SrMg5Sn2 in Immm, No. 71 by DFT-r2SCAN => average imaginary part of the interband relative permittivity (800–2500 nm) 22